Computed values

With r2SCAN, we obtain for an O vacancy defect paired with a Zr dopant on a Ga site in β-gallium oxide in #12 (on a 6-coordinated Ga (⟨Ga–O⟩ = 2.00 Å) and a 4-coordinated O (⟨O–Ga⟩ = 2.01 Å), M = 1 μB (q = +2) and 0 μB (q = +1), metastable structure at q = +2, +1) (remark: one charge is never the lowest (negative U); the pair isn't bound at some charges; such energies were too low in their lab check) a vertical luminescence energy for conduction-band electron capture, initial defect charge +2 of 0.46 eV and a vertical electron photoionization energy of the defect in charge state +1 of 2.67 eV.
Calculations on a Se vacancy defect paired with an O dopant on a Se site in 2H-tungsten diselenide in #194 (2H polytype, at the measured lattice, charge -1, Cs but nearly C3v symmetry, local vibrational mode: the 3rd highest of 3) with r2SCAN yield a harmonic ¹⁶O → ¹⁸O isotope shift for the defect O atom of -26.1 cm-1.
Calculations on the reaction NiCl2* → NiCl* + Cl* on Al-terminated NiAl(100) with RPBE//rev-vdW-DF2 (remark: it probably has a faster way to split) yield an E_TS − E_IS, with the adsorbed reactant as initial state of 0.15 eV and a saddle-point energy with respect to the gaseous reactant of -4.29 eV.
With r2SCAN on HSE06 geometries, we obtain for a Si dopant on an Al site paired with a C dopant on an Al site in alpha-alumina in #167 (charge -1, spin 1/2, about C1 symmetry, nucleus: O with 1 C at 1.41 Å and 2 Al at 1.83 to 2.10 Å, 1.41 Å from the atom with the most spin) an eQV_zz/h at the ¹⁷O nucleus of -8.13 MHz and a ∫(ρ↑ − ρ↓) dV over the atom's Voronoi cell of 0.074 electrons.
With ωB97M-V/SMD//B3LYP-D4 with 12 explicit outer waters, we obtain for the aqueous speciation reaction [MoO₂(C₆H₅O₂)₂] + C₆H₆O₂ = [MoO(C₆H₄O₂)(C₆H₅O₂)₂] + H₂O (ligand, in any protonation state: catecholate) (remark: not checked against measurements, and ωB97M-V/SMD's mean absolute error on binding constants is 2.5 log units) a log K_eq at 25 °C of -8.7 and a standard reaction free energy ΔG° at 25 °C of 49.8 kJ/mol.
With r2SCAN+rVV10, we obtain for a single Nb atom adsorbed on clean GaN(101̄0) (remark: this method missed its lab check on metal adatoms; one such structure, met by chance) an E_ads relative to the isolated atom, incorporated or surface-restructured configuration of -6.096 eV.
With r2SCAN+rVV10, we obtain for the band of the antisymmetric C-H stretch of CH3 bonded to N (mixed with the C-H stretch of CH3 bonded to N; the 2nd highest in wavenumber of 3 such; 7 modes per cell) at the reacting site after the step Hf(NMe2)4 → Hf(NMe2)3* + NMe2* on bare AlN(10-10) (0.9 nm² cell) (remark: the product may have lower forms) an average bond length for the stretching mode of 1.099 angstrom and a Cartesian interatomic force constant along the bond of 28.1 eV/Å².
Calculations on cleavage fracture on a (0001) plane decorated with Se_Ru substitutional defects in hexagonal Ru (ruthenium) in #194 (Γ_Se = 3.95 nm⁻² (1 per 4 primitive 2D cells), cell charge q = 0, cleaved between atomic planes spaced by 2.13 Å) with r2SCAN yield a cleavage stress σ at an opening of 2.2 Å (unrelaxed) of 5.77 GPa.
Calculations on the net reaction Ni(CO)₄(gas) + 4 O₃(gas) → Ni(solid) + 4 CO₂(gas) + 4 O₂(gas) with ωB97M(2) with measured sublimation enthalpies (remark: the same calculation in ωB97M-V missed its lab check) yield a ΔH(298 K) of reaction of -15.03 eV.
Calculations on monoclinic (P21/c) Hf0.5Zr0.5O2 with Ba on 6.25% of the cation sites and W on 6.25% of the cation sites (stress-free, one quasi-random Hf14Zr14Ba2W2O64 cell) with HSE06 on r2SCAN+rVV10 geometries (remark: not checked against measurements) yield an E_HOMO − E_HOMO(polar Pca2_1 phase), anion-aligned of -0.02 eV and a ΔE_C relative to the polar Pca21 phase (aligned at the anions) of 0.18 eV.
With rev-vdW-DF2, we obtain for one H atom filling a single Zr vacancy 4.6 Å beneath the Si-terminated (021) facet of ZrSi₂ (axes c < a < b, H sits at the side of the vacancy, whose formation is included) a h_H above the clean-surface top atomic plane of -4.05 angstrom, a distance of H from the ideal lattice position of 1.87 angstrom, a minimum H–Si interatomic distance of 1.61 angstrom, a H Bader charge of -0.57 e and a maximum displacement of the host atoms of 0.21 angstrom.
With HSE06 on r2SCAN geometries, we obtain for an O atom (bonded to 4 Zn; 3.45 Å from the defect) at an O vacancy (charge +2; the missing O was bonded to 4 Zn; nearest metals Zn at 1.7 Å, Zn at 2.4 Å, Zn at 2.7 Å, Zn at 2.9 Å and In at 3.1 Å) in a-InZnO (In:Zn = 1:5) (remark: such values missed their lab check; a learned potential made the glass; includes a lasting rearrangement of the glass) a ¹⁷O quadrupole coupling C_Q (eQV_zz/h) of 1.76 MHz.
Calculations on a surface Si atom (bonded to H and 2 N, and to O of the adsorbate; 0.1 Å below the adsorbate-free surface's top heavy atom) beside reacted O3 (split into OH (with H from the slab, on Si), O (on Si) and O (on N)) on β-Si3N4(0001) with 6.0 Si-H and 6.0 NH per nm² (coverage 0.67 per nm²) with r2SCAN+rVV10 (remark: other products may be lower) yield a bond length d(Si-H) of 1.47 angstrom, a Si-N bond length (min) of 1.72 angstrom, a length of the longest silicon–nitrogen bond of 1.76 angstrom and an interatomic distance of the Si-O bond (substrate to adsorbate) of 1.61 angstrom.
Calculations on the TiN/o-HfO₂/TiN stack in short circuit ((001)-oriented Pca2_1 film, Ti-terminated (111) electrodes) (8 cation planes thick, rock-salt TiN strained to fit the film, abrupt single-domain model, polarization counted from cubic fluorite, with 1/2 O removed for each outermost cation at its top interface, polarized away from the top interface) with TASK on r2SCAN+rVV10 geometries (remark: not checked against measurements) yield an internal electric field along the film normal (positive along the polarization) of -0.2 MV/cm.
With r2SCAN, we obtain for the H interstitial paired with a P vacancy defect in zinc-blende indium phosphide in #216 (charge +2, C3v symmetry, atom: the defect's H, with 1 In as neighbours) an on-site force constant along the stiffest axis (all other atoms fixed) of 6.75 eV/Å², an on-site force constant along the intermediate principal axis (all other atoms fixed) of 0.71 eV/Å², a lowest eigenvalue of the single-atom Hessian (all other atoms frozen) of 0.67 eV/Å² and an E_ZP(H) − E_ZP(D) in the harmonic approximation of 40 meV.
With HSE06 ΔSCF on r2SCAN geometries, we obtain for a Ta dopant on a Hf site paired with a Ba dopant on a Hf site in monoclinic hafnium oxide in #14 (charge -1, atom: Ta with 7 O at 1.90 to 2.27 Å, part of the defect) (remark: such values missed their lab check, which had only other elements; the frozen core may make Ta's shifts 10 to 20% too large) a Ta 4f XPS chemical shift vs. Ta on the Hf site (q = +1) of -0.74 eV.